Formula & Case & Theory & Remark & Result \\
\hline
amorphous oxide of In and Zn in the atomic ratio 1:3 & O atom (neighbours Zn at 1.87 Å (which has 4 O), Zn at 1.88 Å (4 O), Zn at 1.93 Å (4 O); 2.94 Å from the defect) at an O vacancy (charge 0; the missing O was bonded to 2 In and 1 Zn; nearest metals In at 2.0 Å, In at 2.1 Å, Zn at 2.6 Å, Zn at 2.8 Å and Zn at 3.4 Å) & LAK on r²SCAN geometries & such values missed their lab check; a learned potential made the glass; it may ionize in a larger cell & quadrupole coupling C_Q of ¹⁷O 3.27 MHz; field-gradient asymmetry η 0.81 \\
amorphous oxide of In and Ga in the atomic ratio 1:2 & O atom (bonded to 1 In and 2 Ga; to 1 In and 3 Ga without the defect; 2.09 Å from the defect) at an O vacancy (charge +2; the missing O was bonded to 1 In and 2 Ga; nearest metals Ga at 2.1 Å, In at 2.1 Å, Ga at 2.2 Å, Ga at 2.6 Å and Ga at 3.4 Å) & LAK on r²SCAN geometries & such values missed their lab check; a learned potential made the glass & quadrupole coupling C_Q of ¹⁷O 5.35 MHz \\
amorphous oxide of Ga and Zn in the atomic ratio 2:1 & O atom (bonded to 3 Ga; 2.71 Å from the defect) at an O vacancy holding one H (charge +1; as H on metal; the missing O was bonded to 2 Ga and 1 Zn; nearest metals Ga at 2.1 Å, Zn at 2.4 Å, Ga at 2.5 Å, Ga at 2.6 Å and Zn at 3.2 Å) & r²SCAN & such values missed their lab check; a learned potential made the glass & quadrupole coupling C_Q of ¹⁷O 5.32 MHz; field-gradient asymmetry η 0.36 \\
amorphous oxide of In and Zn in the atomic ratio 1:5 & O atom (bonded to 4 Zn; 2.76 Å from the defect) at interstitial H (charge -1; as a hydroxyl; nearest metals Zn at 2.4 Å, Zn at 2.4 Å, In at 2.6 Å, Zn at 2.7 Å and In at 2.9 Å) & r²SCAN & such values missed their lab check; a learned potential made the glass; it may ionize in a larger cell; metals trap two of the electrons, and in HSE06 such forms are almost never as stable as charge +1 & quadrupole coupling C_Q of ¹⁷O 2.76 MHz; field-gradient asymmetry η 0.20 \\
In-Ga-Zn oxide (amorphous, 3:2:1 metal atomic ratio) & O atom (bonded to 2 In and 1 Ga; 3.70 Å from the defect) at interstitial H (charge -1; as a hydroxyl; nearest metals Ga at 2.5 Å, In at 2.6 Å, Zn at 2.6 Å, Zn at 3.0 Å and In at 3.1 Å) & r²SCAN & such values missed their lab check; a learned potential made the glass; it may ionize in a larger cell; metals trap two of the electrons, and in HSE06 such forms are almost never as stable as charge +1; includes a lasting rearrangement of the glass & quadrupole coupling C_Q of ¹⁷O 4.78 MHz; field-gradient asymmetry η 0.71 \\
amorphous Ga$_2$O$_3$ & O atom (bonded to 4 Ga; to 3 Ga without the defect; 3.75 Å from the defect) at an O vacancy (charge +2; the missing O was bonded to 3 Ga; nearest metals Ga at 2.2 Å, Ga at 2.5 Å, Ga at 2.5 Å, Ga at 3.0 Å and Ga at 3.6 Å) & r²SCAN & such values missed their lab check; a learned potential made the glass & quadrupole coupling C_Q of ¹⁷O 3.16 MHz; field-gradient asymmetry η 0.58 \\
amorphous oxide of In and Ga in the atomic ratio 1:5 & O atom (bonded to 1 In and 2 Ga at 1.84 to 2.12 Å), quenched structure 4, no defects & HSE06 on r²SCAN geometries & such values missed their lab check; a learned potential made the glass & quadrupole coupling C_Q of ¹⁷O 5.59 MHz \\
amorphous Ga-Zn oxide (Ga:Zn = 5:1) & O atom (of a hydroxyl; neighbours Ga at 1.93 Å (which has 4 O), Zn at 2.18 Å (3 O), Ga at 2.23 Å (5 O); H at 1.008 Å; 1.01 Å from the defect) at interstitial H (charge -1; as a hydroxyl; nearest metals Ga at 2.4 Å, Ga at 2.6 Å, Zn at 2.6 Å, Ga at 2.7 Å and Zn at 2.9 Å) & r²SCAN & such values missed their lab check; a learned potential made the glass; metals trap two of the electrons; includes a lasting rearrangement of the glass & quadrupole coupling C_Q of ¹⁷O -3.81 MHz; field-gradient asymmetry η 0.40 \\
In-Ga-Zn oxide (amorphous, 1:3:6 metal atomic ratio) & O atom (neighbours Ga at 1.77 Å (which has 4 O), Zn at 1.92 Å (4 O), Zn at 2.11 Å (4 O); 2.22 Å from the defect) at an O vacancy holding one H (charge +1; as H on metal; the missing O was bonded to 2 Ga and 2 Zn; nearest metals Zn at 1.8 Å, Ga at 1.9 Å, Ga at 2.4 Å, Zn at 2.4 Å and Ga at 3.5 Å) & LAK on r²SCAN geometries & such values missed their lab check; a learned potential made the glass & quadrupole coupling C_Q of ¹⁷O -3.93 MHz; field-gradient asymmetry η 0.77 \\
amorphous oxide of Ga and Zn in the atomic ratio 1:5 & O atom (bonded to 4 Zn; 2.69 Å from the defect) at an O vacancy with one H 2.1 Å away (charge -1; as H on metal; the missing O was bonded to 1 Ga and 2 Zn; the metals nearest to the vacant site are Ga at 1.4 Å, Zn at 1.7 Å, Zn at 1.7 Å, Zn at 2.9 Å and Ga at 3.2 Å) & r²SCAN & such values missed their lab check; a learned potential made the glass; metals trap two of the electrons, and in HSE06 such forms are almost never as stable as charge +1; the sign means little, as η is near 1 & quadrupole coupling C_Q of ¹⁷O -1.73 MHz; field-gradient asymmetry η 0.97 \\
In-Ga-Zn oxide (amorphous, 2:1:1 metal atomic ratio) & O atom (bonded to 4 In; 3.72 Å from the defect) at interstitial H (charge +1; as a hydroxyl; nearest metals Zn at 2.5 Å, In at 2.5 Å, Ga at 2.7 Å, In at 2.7 Å and In at 2.9 Å) & HSE06 on r²SCAN geometries & such values missed their lab check; a learned potential made the glass; includes a lasting rearrangement of the glass & quadrupole coupling C_Q of ¹⁷O -3.45 MHz \\
In-Ga-Zn oxide (amorphous, 2:3:1 metal atomic ratio) & O atom (bonded to 2 Ga and 2 Zn at 1.90 to 2.18 Å), quenched structure 4, no defects & r²SCAN & such values missed their lab check; a learned potential made the glass & quadrupole coupling C_Q of ¹⁷O 3.45 MHz; field-gradient asymmetry η 0.30 \\
amorphous In-Ga-Zn oxide (In:Ga:Zn = 3:1:1) & O atom (neighbours Ga at 1.88 Å (which has 3 O), In at 2.07 Å (5 O), In at 2.10 Å (6 O); 2.94 Å from the defect) at an O vacancy (charge 0; the missing O was bonded to 2 In, 1 Ga and 1 Zn; nearest metals Ga at 1.4 Å, In at 2.0 Å, In at 2.2 Å, Zn at 2.6 Å and Ga at 3.2 Å) & r²SCAN & such values missed their lab check; a learned potential made the glass; it may ionize in a larger cell & quadrupole coupling C_Q of ¹⁷O 4.89 MHz; field-gradient asymmetry η 0.15 \\
In-Ga-Zn oxide (amorphous, 1:1:4 metal atomic ratio) & O atom (bonded to 1 Ga and 3 Zn; 3.46 Å from the defect) at an O vacancy with one H 4.2 Å away (charge -1; as H on metal; the missing O was bonded to 4 Zn; the metals nearest to the vacant site are Zn at 1.5 Å, Zn at 1.7 Å, In at 2.1 Å, Zn at 2.7 Å and Zn at 3.3 Å) & HSE06 on r²SCAN geometries & such values missed their lab check; a learned potential made the glass; it may ionize in a larger cell; metals trap two of the electrons, and in HSE06 such forms are almost never as stable as charge +1 & quadrupole coupling C_Q of ¹⁷O 2.22 MHz \\
low-density amorphous InGaZnO$_4$ (4.75 g/cm³) & O atom (bonded to 1 Ga and 2 Zn; 3.23 Å from the defect) at an O vacancy (charge +2; the missing O was bonded to 2 Ga and 2 Zn; nearest metals Ga at 1.7 Å, Zn at 2.1 Å, Ga at 2.5 Å, Zn at 2.7 Å and Ga at 3.1 Å) & LAK on r²SCAN geometries & such values missed their lab check; a learned potential made the glass; includes a lasting rearrangement of the glass & quadrupole coupling C_Q of ¹⁷O 4.87 MHz \\
In-Ga-Zn oxide (amorphous, 1:4:1 metal atomic ratio) & O atom (neighbours Ga at 1.94 Å (which has 5 O), In at 2.13 Å (5 O), Ga at 2.15 Å (5 O), In at 2.18 Å (6 O); 2.41 Å from the defect) at an O vacancy holding one H (charge +1; as H on metal; the missing O was bonded to 1 In, 2 Ga and 1 Zn; nearest metals Ga at 1.8 Å, Zn at 2.1 Å, Ga at 2.3 Å, In at 2.4 Å and Ga at 3.5 Å) & HSE06 on r²SCAN geometries & such values missed their lab check; a learned potential made the glass & quadrupole coupling C_Q of ¹⁷O -2.68 MHz; field-gradient asymmetry η 0.56 \\
amorphous oxide of In and Zn in the atomic ratio 1:1 & O atom (bonded to 1 In and 2 Zn; 3.27 Å from the defect) at an O vacancy holding one H (charge -1; as H on metal; the missing O was bonded to 1 In and 2 Zn; nearest metals Zn at 1.7 Å, Zn at 1.9 Å, In at 2.1 Å, Zn at 3.3 Å and Zn at 3.5 Å) & r²SCAN & such values missed their lab check; a learned potential made the glass; it may ionize in a larger cell; metals trap two of the electrons, and in HSE06 such forms are almost never as stable as charge +1 & quadrupole coupling C_Q of ¹⁷O 4.83 MHz; field-gradient asymmetry η 0.18 \\
amorphous In-Ga-Zn oxide (In:Ga:Zn = 1:1:2) & O atom (bonded to 2 In and 2 Zn; 3.02 Å from the defect) at an O vacancy with one H 3.7 Å away (charge -1; as H on metal; the missing O was bonded to 2 Ga and 1 Zn; the metals nearest to the vacant site are Zn at 1.4 Å, In at 1.9 Å, Zn at 2.3 Å, Ga at 3.0 Å and Zn at 3.3 Å) & HSE06 on r²SCAN geometries & such values missed their lab check; a learned potential made the glass; metals trap two of the electrons, and in HSE06 such forms are almost never as stable as charge +1 & quadrupole coupling C_Q of ¹⁷O -2.83 MHz \\
amorphous In$_2$O$_3$ & O atom (bonded to 3 In; 3.20 Å from the defect) at an O vacancy (charge +2; the missing O was bonded to 3 In; nearest metals In at 2.3 Å, In at 2.4 Å, In at 3.3 Å, In at 3.4 Å and In at 4.0 Å) & HSE06 on r²SCAN geometries & such values missed their lab check; a learned potential made the glass; includes a lasting rearrangement of the glass & quadrupole coupling C_Q of ¹⁷O 5.15 MHz \\
amorphous oxide of In and Zn in the atomic ratio 2:1 & O atom (bonded to 4 In; 3.91 Å from the defect) at interstitial H (charge +1; as a hydroxyl; nearest metals In at 2.6 Å, In at 2.7 Å, In at 2.8 Å, In at 2.9 Å and In at 3.0 Å) & HSE06 on r²SCAN geometries & such values missed their lab check; a learned potential made the glass & quadrupole coupling C_Q of ¹⁷O 2.00 MHz \\
In-Ga-Zn oxide (amorphous, 10:1:1 metal atomic ratio) & O atom (of a hydroxyl; neighbours Zn at 1.99 Å (which has 5 O), In at 2.25 Å (6 O), In at 2.33 Å (5 O); H at 0.988 Å; 0.99 Å from the defect) at interstitial H (charge +1; as a hydroxyl; nearest metals Zn at 2.5 Å, In at 2.8 Å, In at 2.9 Å, In at 2.9 Å and In at 3.0 Å) & LAK on r²SCAN geometries & such values missed their lab check; a learned potential made the glass & quadrupole coupling C_Q of ¹⁷O -6.12 MHz; field-gradient asymmetry η 0.09 \\
amorphous oxide of In and Zn in the atomic ratio 1:2 & O atom (bonded to 1 In and 2 Zn at 1.98 to 2.07 Å), quenched structure 4, no defects & HSE06 on r²SCAN geometries & such values missed their lab check; a learned potential made the glass & quadrupole coupling C_Q of ¹⁷O 3.71 MHz \\
amorphous oxide of In and Zn in the atomic ratio 5:1 & O atom (bonded to 1 In and 2 Zn at 1.91 to 2.07 Å), quenched structure 3, no defects & HSE06 on r²SCAN geometries & such values missed their lab check; a learned potential made the glass & quadrupole coupling C_Q of ¹⁷O 4.64 MHz \\
In-Ga-Zn oxide (amorphous, 1:3:2 metal atomic ratio) & O atom (bonded to 1 In, 2 Ga and 1 Zn; 3.31 Å from the defect) at an O vacancy (charge +2; the missing O was bonded to 2 In, 1 Ga and 1 Zn; nearest metals Zn at 2.2 Å, In at 2.3 Å, In at 2.3 Å, Ga at 2.9 Å and Ga at 3.2 Å) & r²SCAN & such values missed their lab check; a learned potential made the glass & quadrupole coupling C_Q of ¹⁷O 2.44 MHz; field-gradient asymmetry η 0.75 \\
In-Ga-Zn oxide (amorphous, 2:1:3 metal atomic ratio) & O atom (bonded to 1 Ga and 2 Zn; 2.79 Å from the defect) at an O vacancy with two H 3.6 and 3.9 Å away (charge +2; as one H on metal and a hydroxyl; the missing O was bonded to 1 In and 3 Zn; the metals nearest to the vacant site are Zn at 1.7 Å, Zn at 2.2 Å, Zn at 2.2 Å, In at 2.5 Å and Zn at 3.0 Å) & LAK on r²SCAN geometries & such values missed their lab check; a learned potential made the glass & quadrupole coupling C_Q of ¹⁷O -3.53 MHz \\
amorphous oxide of In and Ga in the atomic ratio 2:1 & O atom (bonded to 2 In and 1 Ga; to 3 In and 1 Ga without the defect; 3.02 Å from the defect) at an O vacancy holding one H (charge -1; as H on metal; the missing O was bonded to 2 In and 1 Ga; nearest metals In at 1.6 Å, Ga at 1.8 Å, In at 2.2 Å, In at 3.5 Å and In at 3.5 Å) & r²SCAN & such values missed their lab check; a learned potential made the glass; it may ionize in a larger cell; metals trap two of the electrons, and in HSE06 such forms are almost never as stable as charge +1 & quadrupole coupling C_Q of ¹⁷O 3.47 MHz; field-gradient asymmetry η 0.65 \\
In-Ga-Zn oxide (amorphous, 4:1:1 metal atomic ratio) & O atom (bonded to 1 In, 1 Ga and 1 Zn; 3.75 Å from the defect) at an O vacancy (charge 0; the missing O was bonded to 2 In, 1 Ga and 1 Zn; nearest metals Zn at 1.7 Å, Ga at 1.7 Å, In at 2.4 Å, In at 2.4 Å and Ga at 3.3 Å) & HSE06 on r²SCAN geometries & such values missed their lab check; a learned potential made the glass & quadrupole coupling C_Q of ¹⁷O 5.22 MHz \\
amorphous In-Ga-Zn oxide (In:Ga:Zn = 5:1:3) & O atom (bonded to 2 In and 2 Zn; 3.09 Å from the defect) at an O vacancy holding one H (charge +1; as H on metal; the missing O was bonded to 1 In, 1 Ga and 1 Zn; nearest metals Ga at 1.7 Å, Zn at 1.8 Å, In at 2.3 Å, Zn at 3.4 Å and In at 3.5 Å) & LAK on r²SCAN geometries & such values missed their lab check; a learned potential made the glass & quadrupole coupling C_Q of ¹⁷O 1.18 MHz \\
amorphous oxide of In and Ga in the atomic ratio 1:1 & O atom (bonded to 2 In and 2 Ga; 3.35 Å from the defect) at an O vacancy holding one H (charge -1; as H on metal; the missing O was bonded to 2 In and 2 Ga; nearest metals Ga at 2.3 Å, In at 2.3 Å, Ga at 2.5 Å, In at 2.7 Å and Ga at 2.8 Å) & r²SCAN & such values missed their lab check; a learned potential made the glass; it may ionize in a larger cell; metals trap two of the electrons, and in HSE06 such forms are almost never as stable as charge +1 & quadrupole coupling C_Q of ¹⁷O -3.46 MHz; field-gradient asymmetry η 0.52 \\
amorphous oxide of Ga and Zn in the atomic ratio 1:2 & O atom (bonded to 2 Ga and 1 Zn; 3.08 Å from the defect) at an O vacancy holding one H (charge -1; as H on metal; the missing O was bonded to 1 Ga and 2 Zn; nearest metals Zn at 1.5 Å, Ga at 1.6 Å, Zn at 1.9 Å, Ga at 3.2 Å and Zn at 3.2 Å) & r²SCAN & such values missed their lab check; a learned potential made the glass; metals trap two of the electrons, and in HSE06 such forms are almost never as stable as charge +1 & quadrupole coupling C_Q of ¹⁷O 4.59 MHz; field-gradient asymmetry η 0.58 \\
In-Ga-Zn oxide (amorphous, 1:2:1 metal atomic ratio) & O atom (bonded to 2 Ga and 1 Zn; 2.93 Å from the defect) at an O vacancy (charge +2; the missing O was bonded to 2 Ga and 1 Zn; nearest metals Zn at 2.1 Å, Ga at 2.3 Å, Ga at 2.9 Å, Ga at 3.0 Å and Zn at 3.7 Å) & HSE06 on r²SCAN geometries & such values missed their lab check; a learned potential made the glass & quadrupole coupling C_Q of ¹⁷O 5.26 MHz \\
amorphous In-Ga-Zn oxide (In:Ga:Zn = 2:1:2) & O atom (of a hydroxyl; neighbours Ga at 2.00 Å (which has 5 O), In at 2.13 Å (5 O), In at 2.47 Å (5 O); H at 1.000 Å; 1.0 Å from the defect) at interstitial H (charge +1; as a hydroxyl; nearest metals Zn at 2.5 Å, Ga at 2.5 Å, Zn at 2.5 Å, In at 2.7 Å and In at 2.7 Å) & r²SCAN & such values missed their lab check; a learned potential made the glass; includes a lasting rearrangement of the glass; the sign means little, as η is near 1 & quadrupole coupling C_Q of ¹⁷O -4.86 MHz; field-gradient asymmetry η 0.94 \\